Simulation summary

bare TiN(100), reaction MoOF4 → MoOF3* + F* at a full inhibitor layer of acetylacetone (enol) (bound by Hacac → C5H7O2* + ½ H2; 3.4 per nm²), 1.78 nm² cell | optB88-vdW//r2SCAN+rVV10 (remark: not checked against measurements; its electronic state is in doubt; the adsorbed precursor is ionized, so this holds only at about one per cell) | energy barrier with respect to the adsorbed state 1.70 eV
GaAs(110) (clean surface), etch step HF(g) → F (on 1 Ga) + H (on 1 As) (HF splitting its H-F bond, starting over Ga and As), 1.35 nm² cell | HSE06-D3(BJ)//r2SCAN+rVV10 (remark: its k-points omit Γ, so the gap may be too wide) | calculated E_gap (thin slab, incl. surface states, before reaction) 2.02 eV | highest occupied orbital energy of the initial slab on the absolute vacuum scale -5.70 eV | lowest unoccupied level of the slab relative to the vacuum level before reaction -3.68 eV | calculated transition-state bandgap of the thin slab with surface states 2.03 eV | calculated E_g of the thin slab with adsorbed products, surface states included 2.02 eV